Relaxed structures from a DFT study of Au on Al's site at the Al core of the 30° Shockley partial in AlSb (F-43m)

They can include metastable forms and reference structures, such as a clean host or a free molecule. Learned potentials proposed many of the starting structures, and made any amorphous part.

The defect in the dipole's cell (Al287AuSb288, charge -2), relaxed in r2SCAN:
576
Lattice="23.3494 -21.4254 1.0394 22.1577 21.4254 -0.9375 0 0 17.4789" pbc="T T T"
Sb 13.609 10.235 -0.385
Al 16.148 11.123 -0.26
Al 31.296 11.16 -0.33
Sb 18.733 6.678 -0.203
Sb 26.313 6.674 -0.165
Al 21.261 7.561 -0.166
Al 28.824 7.571 -0.222
Sb 21.231 10.237 -0.187
Sb 28.792 10.24 -0.236
Al 23.757 11.127 -0.181
Sb 16.174 13.808 -0.24
Al 18.711 14.7 -0.167
Al 26.28 14.699 -0.177
Sb 23.877 3.106 -0.075
Al 18.802 4.003 -0.128
Al 26.386 4.001 -0.094
Sb 23.759 13.802 -0.148
Sb 18.768 17.379 -0.09
Sb 26.309 17.372 -0.094
Al 21.307 18.283 -0.055
Al 16.574 0.444 0.043
Sb 14.114 -0.493 0.119
Al 24.027 0.434 0.058
Al 14.142 -3.173 0.283
Al 29.259 -3.132 0.283
Sb 31.904 -7.578 0.443
Al 11.692 -6.855 0.477
Sb 11.708 -4.23 0.493
Sb 34.449 -3.941 0.46
Sb 9.139 -7.615 0.644
Al 34.437 -6.637 0.552
Al 6.663 -3.135 0.791
Al 37.002 -3.073 0.895
Sb 6.725 -0.454 1.027
Sb 44.804 -0.456 1.123
Al 4.267 0.469 1.058
Al 42.301 0.453 1.159
Sb 37.14 -0.402 1.292
Sb 4.61 3.132 1.329
Al 7.194 3.972 1.443
Sb 7.241 6.662 1.52
Al 37.548 4.075 1.581
Sb 37.608 6.738 1.632
Al 9.791 7.529 1.718
Sb 12.443 3.057 1.841
Sb 35.043 3.251 1.785
Al 32.582 7.628 1.802
Sb 32.569 10.284 1.826
Al 12.341 11.156 1.777
Sb 14.912 6.67 1.879
Sb 17.428 10.241 1.938
Al 14.97 3.987 1.964
Al 30.15 4.009 2.031
Sb 22.535 6.673 2.028
Sb 30.091 6.684 1.954
Al 17.446 7.561 1.967
Al 25.054 7.561 2.021
Sb 25.018 10.234 2.001
Al 19.96 11.13 1.993
Al 27.535 11.128 1.958
Sb 19.971 13.809 2.021
Sb 27.529 13.796 1.99
Al 22.5 14.702 2.042
Sb 10.444 -0.683 2.11
Sb 20.092 3.112 2.078
Sb 27.649 3.106 2.1
Al 22.609 3.999 2.1
Sb 22.543 17.377 2.123
Al 25.069 18.286 2.108
Sb 32.705 -0.464 2.202
Al 20.288 0.444 2.242
Al 27.8 0.433 2.245
Al 22.894 -17.395 2.34
Sb 17.799 -0.457 2.257
Sb 25.297 -0.463 2.261
Al 12.845 0.425 2.264
Sb 20.362 -18.297 2.357
Sb 22.978 -14.718 2.43
Sb 22.931 -4.018 2.386
Al 17.896 -3.13 2.389
Al 25.45 -3.135 2.403
Al 17.962 -13.808 2.485
Al 25.512 -13.83 2.454
Sb 25.54 -11.152 2.486
Sb 17.972 -11.137 2.518
Al 20.489 -10.25 2.476
Al 28.077 -10.276 2.549
Sb 20.47 -7.578 2.461
Sb 28.068 -7.596 2.518
Al 15.437 -6.714 2.523
Al 22.989 -6.692 2.454
Sb 15.403 -4.044 2.468
Sb 30.556 -4.023 2.51
Al 12.949 -10.316 2.64
Al 30.6 -6.701 2.602
Al 10.432 -3.308 2.648
Al 33.081 -3.088 2.572
Al 35.029 0.715 2.612
Sb 33.163 -11.196 2.705
Sb 12.951 -7.671 2.654
Sb 35.711 -7.572 2.764
Al 7.885 -6.733 2.851
Sb 7.894 -4.074 2.932
Al 38.258 -6.705 2.975
Sb 38.312 -4.023 3.052
Al 40.873 -3.144 3.149
Sb 3 -0.455 3.204
Al 8.175 0.375 3.191
Al 0.519 0.46 3.252
Sb 41.118 -0.472 3.356
Al 38.626 0.408 3.426
Sb 8.515 3.037 3.612
Sb 38.784 3.105 3.714
Al 36.365 7.619 3.844
Sb 11.076 6.598 3.928
Al 11.091 3.885 3.976
Al 33.864 4.182 3.995
Sb 33.828 6.822 3.992
Al 13.607 7.541 4.041
Sb 13.611 10.239 3.985
Al 31.311 11.148 4.035
Al 28.836 7.574 4.145
Sb 28.799 10.244 4.132
Al 16.149 11.131 4.111
Sb 16.17 13.817 4.134
Sb 16.278 3.109 4.184
Sb 31.425 3.109 4.203
Al 18.801 4.001 4.242
Sb 18.733 6.676 4.165
Sb 26.324 6.673 4.207
Al 21.259 7.563 4.203
Sb 21.232 10.239 4.179
Al 23.756 11.132 4.186
Sb 23.762 13.806 4.215
Al 18.71 14.7 4.211
Al 26.283 14.707 4.185
Sb 23.883 3.108 4.3
Al 26.393 3.998 4.28
Sb 18.765 17.377 4.298
Sb 26.325 17.378 4.259
Al 21.303 18.282 4.326
Sb 21.55 -0.451 4.447
Al 16.508 0.441 4.409
Al 24.056 0.437 4.446
Al 31.529 0.415 4.422
Sb 24.144 -18.29 4.518
Sb 14.032 -0.473 4.494
Sb 29.031 -0.462 4.472
Al 19.128 -17.397 4.569
Al 26.695 -17.393 4.554
Sb 26.776 -14.715 4.64
Al 21.726 -13.822 4.625
Sb 24.259 -7.581 4.649
Al 19.21 -6.686 4.648
Sb 19.157 -4.015 4.585
Sb 26.734 -4.026 4.612
Al 14.12 -3.15 4.636
Al 21.665 -3.123 4.563
Sb 19.206 -14.717 4.655
Al 29.329 -13.856 4.736
Sb 29.36 -11.164 4.747
Sb 21.747 -11.145 4.66
Al 24.273 -10.258 4.668
Al 16.719 -10.248 4.716
Sb 16.699 -7.581 4.709
Al 26.789 -6.701 4.687
Al 29.259 -3.127 4.663
Sb 14.212 -11.153 4.817
Sb 31.914 -7.569 4.81
Al 11.676 -6.773 4.828
Sb 11.66 -4.129 4.841
Sb 34.477 -3.913 4.814
Al 31.899 -10.267 4.866
Al 34.447 -6.622 4.912
Sb 9.147 -7.617 5.009
Al 6.681 -3.115 5.148
Al 37.063 -3.103 5.245
Al 35.115 0.719 5.233
Sb 6.79 -0.442 5.343
Al 4.314 0.461 5.369
Sb 44.802 -0.459 5.541
Al 42.312 0.453 5.593
Sb 37.439 -0.471 5.656
Sb 4.622 3.127 5.683
Al 7.219 3.934 5.801
Al 37.605 4.094 5.927
Sb 7.253 6.637 5.88
Sb 37.629 6.753 6.007
Sb 35.12 3.24 6.124
Al 9.797 7.523 6.08
Al 12.34 11.164 6.145
Sb 10.289 -0.615 6.174
Sb 12.44 3.038 6.22
Sb 14.911 6.666 6.248
Al 32.589 7.633 6.212
Sb 32.571 10.292 6.214
Al 14.954 3.982 6.335
Sb 30.096 6.689 6.326
Al 17.443 7.556 6.333
Sb 17.432 10.235 6.301
Al 27.535 11.136 6.323
Sb 20.087 3.116 6.45
Al 30.165 4.012 6.375
Sb 22.533 6.676 6.396
Al 25.052 7.566 6.386
Sb 25.017 10.24 6.368
Al 19.963 11.125 6.361
Sb 19.982 13.801 6.388
Sb 27.531 13.805 6.354
Al 22.509 14.699 6.409
Sb 27.663 3.108 6.474
Al 22.604 4.001 6.469
Sb 22.564 17.374 6.488
Al 25.091 18.287 6.467
Sb 17.766 -0.449 6.618
Sb 32.997 -0.377 6.561
Al 12.667 0.372 6.635
Al 20.263 0.446 6.607
Sb 20.374 -18.293 6.739
Al 22.901 -17.389 6.717
Sb 25.318 -0.455 6.661
Al 27.831 0.438 6.664
Sb 22.985 -14.711 6.802
Al 25.517 -13.82 6.826
Sb 20.474 -7.568 6.839
Al 22.994 -6.684 6.829
Sb 15.377 -4.021 6.833
Sb 22.937 -4.011 6.764
Al 17.876 -3.121 6.756
Al 25.459 -3.128 6.781
Al 17.98 -13.793 6.857
Sb 17.98 -11.124 6.895
Sb 25.549 -11.14 6.855
Al 28.087 -10.26 6.916
Al 20.497 -10.241 6.851
Sb 28.087 -7.577 6.885
Al 15.424 -6.69 6.891
Sb 30.599 -3.99 6.874
Al 33.129 -3.037 6.928
Al 12.939 -10.275 7.01
Sb 12.928 -7.621 7.011
Al 30.622 -6.675 6.968
Al 10.39 -3.119 6.996
Sb 33.166 -11.197 7.072
Sb 35.708 -7.559 7.134
Al 7.884 -6.707 7.206
Sb 7.899 -4.054 7.293
Al 38.257 -6.703 7.356
Sb 38.307 -4.019 7.449
Al 40.866 -3.134 7.533
Sb 3.077 -0.456 7.545
Al 8.255 0.343 7.578
Al 0.603 0.461 7.609
Sb 41.068 -0.455 7.782
Al 38.579 0.499 7.882
Sb 8.51 3.027 7.996
Sb 38.789 3.168 8.107
Al 36.37 7.631 8.214
Al 11.077 3.888 8.335
Sb 11.076 6.6 8.296
Al 33.893 4.049 8.357
Sb 33.866 6.727 8.36
Al 13.604 7.543 8.406
Sb 13.611 10.24 8.351
Al 31.294 11.19 8.391
Sb 18.73 6.68 8.536
Al 28.826 7.576 8.511
Sb 28.795 10.249 8.497
Al 16.154 11.116 8.476
Sb 16.186 13.795 8.492
Sb 16.269 3.11 8.553
Sb 31.415 3.144 8.578
Al 18.79 4.003 8.612
Al 26.388 4.004 8.643
Sb 26.314 6.678 8.573
Al 21.257 7.564 8.573
Sb 21.232 10.24 8.551
Al 23.757 11.133 8.557
Sb 23.763 13.808 8.588
Al 18.722 14.691 8.575
Al 26.284 14.71 8.553
Sb 26.325 17.381 8.633
Sb 23.877 3.109 8.667
Sb 18.791 17.368 8.655
Al 21.33 18.279 8.691
Sb 13.979 -0.459 8.849
Sb 21.515 -0.448 8.82
Sb 29.203 -0.437 8.837
Al 16.462 0.439 8.771
Al 24.027 0.437 8.818
Al 31.738 0.496 8.773
Sb 24.168 -18.287 8.884
Al 26.713 -17.392 8.911
Al 21.65 -3.12 8.933
Al 19.151 -17.383 8.95
Sb 19.218 -14.705 9.029
Sb 26.786 -14.713 9.005
Al 21.739 -13.814 8.998
Sb 21.761 -11.137 9.03
Al 24.286 -10.248 9.038
Sb 24.276 -7.571 9.018
Al 19.197 -6.678 9.02
Sb 19.136 -4.006 8.956
Sb 26.765 -4.006 8.98
Al 14.092 -3.127 9.008
Al 29.299 -3.112 9.033
Al 29.337 -13.854 9.088
Sb 29.364 -11.162 9.109
Al 16.711 -10.237 9.087
Sb 16.682 -7.567 9.079
Al 26.807 -6.685 9.055
Sb 14.196 -11.129 9.188
Al 31.902 -10.265 9.232
Sb 31.915 -7.565 9.18
Al 11.657 -6.711 9.188
Sb 11.618 -4.064 9.179
Sb 34.463 -3.903 9.196
Al 34.444 -6.615 9.287
Sb 9.137 -7.584 9.368
Al 6.684 -3.12 9.514
Al 37.034 -3.083 9.633
Sb 6.792 -0.444 9.705
Al 4.32 0.461 9.748
Sb 44.9 -0.467 9.894
Al 42.421 0.453 9.926
Sb 37.261 -0.411 10.024
Sb 4.621 3.129 10.053
Al 7.207 3.965 10.149
Sb 7.246 6.659 10.245
Al 37.609 4.115 10.339
Sb 37.635 6.77 10.38
Al 9.796 7.526 10.445
Al 32.574 7.671 10.517
Sb 32.561 10.325 10.549
Al 12.34 11.159 10.512
Sb 12.433 3.046 10.586
Sb 35.108 3.292 10.588
Sb 14.909 6.671 10.617
Sb 10.28 -0.585 10.665
Al 14.946 3.987 10.702
Sb 30.094 6.697 10.686
Al 17.442 7.56 10.707
Sb 17.429 10.241 10.679
Sb 25.016 10.238 10.738
Al 19.962 11.129 10.734
Al 27.533 11.135 10.691
Sb 27.528 13.804 10.723
Sb 20.075 3.114 10.818
Sb 27.654 3.111 10.831
Al 22.596 3.999 10.836
Al 30.151 4.019 10.769
Sb 22.528 6.674 10.766
Al 25.047 7.565 10.757
Sb 19.98 13.807 10.765
Al 22.51 14.703 10.783
Al 25.1 18.29 10.845
Sb 22.568 17.379 10.87
Sb 25.347 -0.451 10.996
Sb 17.701 -0.443 11.003
Al 12.66 0.386 11.023
Al 20.214 0.442 10.981
Al 27.869 0.441 10.991
Sb 20.401 -18.293 11.11
Al 22.924 -17.389 11.085
Sb 22.942 -4.008 11.123
Al 17.854 -3.113 11.13
Al 25.465 -3.124 11.141
Sb 32.923 -0.387 11.095
Sb 22.996 -14.712 11.173
Al 17.987 -13.786 11.229
Al 25.527 -13.822 11.194
Sb 25.554 -11.142 11.225
Al 20.502 -10.237 11.216
Sb 20.479 -7.566 11.199
Al 22.999 -6.681 11.192
Sb 15.35 -4.006 11.207
Sb 17.985 -11.118 11.258
Al 28.09 -10.261 11.281
Sb 28.088 -7.577 11.254
Al 15.408 -6.675 11.265
Al 30.622 -6.676 11.342
Sb 30.602 -3.989 11.256
Al 33.142 -3.062 11.349
Sb 33.165 -11.197 11.441
Al 12.924 -10.226 11.378
Sb 12.895 -7.558 11.39
Al 10.376 -3.1 11.371
Sb 35.708 -7.567 11.501
Al 35.308 0.782 11.474
Al 7.881 -6.718 11.58
Al 38.266 -6.734 11.704
Sb 7.902 -4.066 11.659
Sb 38.331 -4.062 11.777
Al 40.889 -3.163 11.889
Al 8.204 0.412 11.898
Sb 3.107 -0.452 11.953
Al 0.608 0.451 12.02
Sb 41.213 -0.497 12.089
Al 38.751 0.407 12.118
Sb 8.483 3.073 12.355
Sb 38.811 3.098 12.465
Al 36.363 7.652 12.573
Al 11.062 3.894 12.69
Al 33.803 4.275 12.704
Sb 11.072 6.604 12.669
Sb 33.813 6.898 12.707
Sb 13.61 10.238 12.723
Al 13.604 7.54 12.777
Al 31.308 11.163 12.771
Sb 16.256 3.105 12.924
Sb 31.403 3.135 12.947
Sb 18.724 6.672 12.907
Sb 26.32 6.678 12.939
Al 21.253 7.56 12.944
Al 28.831 7.585 12.877
Sb 21.231 10.236 12.921
Sb 28.797 10.254 12.867
Al 16.148 11.128 12.853
Al 23.757 11.13 12.927
Sb 16.17 13.813 12.877
Al 26.29 14.706 12.926
Sb 23.877 3.109 13.029
Al 18.784 3.995 12.984
Al 26.386 4.003 13.009
Sb 23.767 13.806 12.959
Al 18.712 14.693 12.953
Sb 18.771 17.371 13.045
Sb 26.337 17.382 13.011
Al 21.312 18.279 13.068
Sb 21.534 -0.451 13.154
Sb 29.107 -0.441 13.22
Al 16.401 0.436 13.181
Al 24.042 0.438 13.151
Sb 24.166 -18.293 13.264
Al 19.15 -17.396 13.315
Al 26.712 -17.399 13.283
Sb 19.145 -4.01 13.309
Sb 26.751 -4.017 13.346
Al 21.657 -3.122 13.292
Sb 13.885 -0.466 13.285
Al 31.626 0.454 13.28
Sb 19.218 -14.716 13.396
Sb 26.783 -14.72 13.38
Al 21.737 -13.821 13.365
Sb 21.756 -11.143 13.397
Al 24.282 -10.254 13.405
Al 16.719 -10.233 13.448
Sb 16.692 -7.567 13.432
Sb 24.269 -7.577 13.385
Al 19.206 -6.68 13.38
Al 26.799 -6.695 13.424
Al 14.084 -3.13 13.403
Al 29.278 -3.114 13.406
Al 29.329 -13.847 13.457
Sb 29.357 -11.16 13.48
Sb 14.206 -11.118 13.53
Al 31.897 -10.274 13.601
Sb 31.906 -7.579 13.551
Al 11.628 -6.663 13.594
Sb 11.575 -3.984 13.6
Sb 34.456 -3.946 13.592
Sb 9.133 -7.601 13.746
Al 34.437 -6.643 13.66
Al 37.042 -3.186 13.95
Al 6.707 -3.145 13.885
Au 35.068 0.733 13.998
Sb 6.909 -0.468 14.076
Al 4.41 0.452 14.141
Sb 37.365 -0.542 14.17
Sb 44.825 -0.462 14.286
Al 42.324 0.445 14.348
Sb 4.629 3.128 14.428
Al 7.195 3.999 14.517
Al 37.535 4.078 14.638
Sb 7.243 6.682 14.618
Sb 37.617 6.743 14.724
Sb 35.017 3.3 14.785
Al 9.795 7.533 14.818
Al 32.574 7.653 14.948
Al 12.341 11.156 14.885
Sb 12.393 3.033 14.964
Sb 14.897 6.652 14.991
Sb 17.425 10.23 15.047
Sb 32.563 10.307 14.95
Al 14.937 3.962 15.077
Al 30.134 4.032 15.114
Sb 22.532 6.672 15.134
Sb 30.083 6.704 15.061
Al 17.434 7.548 15.077
Al 25.051 7.561 15.124
Sb 25.015 10.233 15.108
Al 19.959 11.12 15.103
Al 27.533 11.125 15.066
Sb 19.979 13.798 15.132
Sb 27.521 13.792 15.102
Sb 20.087 3.113 15.184
Sb 27.639 3.111 15.202
Al 22.605 3.998 15.205
Al 22.509 14.697 15.152
Sb 22.564 17.373 15.234
Al 25.093 18.286 15.214
Sb 17.773 -0.456 15.328
Al 20.269 0.443 15.325
Sb 25.286 -0.463 15.363
Sb 33.029 -0.4 15.438
Al 27.784 0.436 15.356
Sb 20.381 -18.301 15.488
Al 22.909 -17.397 15.46
Sb 22.985 -14.719 15.544
Sb 22.932 -4.018 15.489
Al 17.88 -3.127 15.49
Al 25.452 -3.134 15.507
Al 12.65 0.401 15.524
Al 17.968 -13.799 15.587
Al 25.517 -13.828 15.564
Sb 25.544 -11.15 15.595
Sb 17.977 -11.13 15.622
Al 20.494 -10.247 15.584
Sb 20.472 -7.575 15.566
Sb 28.074 -7.592 15.625
Al 15.428 -6.703 15.627
Al 22.991 -6.691 15.561
Sb 15.382 -4.036 15.561
Sb 30.579 -4.016 15.619
Al 12.935 -10.275 15.731
Al 28.08 -10.273 15.655
Sb 12.925 -7.62 15.718
Al 30.606 -6.694 15.711
Al 33.096 -3.046 15.705
Sb 33.164 -11.194 15.813
Sb 35.704 -7.574 15.877
Al 10.388 -3.258 15.913
Al 7.876 -6.745 15.959
Al 38.247 -6.704 16.096
Sb 7.872 -4.091 16.059
Sb 38.286 -4.019 16.19
Al 40.84 -3.134 16.262
Sb 3.1 -0.455 16.293
Al 0.609 0.454 16.358
Al 8.003 0.455 16.364
Sb 40.928 -0.443 16.467
Al 38.381 0.482 16.543
Sb 10.385 -0.665 16.6
Sb 8.459 3.096 16.726
Sb 38.723 3.143 16.816
Al 36.356 7.603 16.935
Sb 11.064 6.608 17.042
Al 11.057 3.901 17.08
Al 33.831 4.053 17.055
Sb 33.841 6.729 17.089
Al 13.602 7.538 17.15
Sb 16.28 3.105 17.29
Sb 31.362 3.125 17.302
Al 31.548 0.454 17.446
Sb 21.525 -0.456 17.535
Sb 29.054 -0.465 17.549
Sb 24.166 -18.293 17.632
Al 19.101 -17.404 17.674
Al 26.71 -17.398 17.657
Sb 26.781 -14.719 17.748
Al 21.718 -13.829 17.733
Sb 19.149 -4.02 17.682
Sb 26.733 -4.029 17.715
Al 21.658 -3.127 17.663
Sb 19.193 -14.723 17.761
Al 29.328 -13.851 17.839
Sb 21.745 -11.151 17.767
Al 16.71 -10.259 17.819
Al 24.272 -10.263 17.776
Sb 16.692 -7.59 17.806
Sb 24.258 -7.586 17.755
Al 19.203 -6.692 17.751
Al 26.788 -6.706 17.794
Sb 14.198 -11.159 17.901
Sb 29.356 -11.164 17.855
Al 31.895 -10.272 17.975
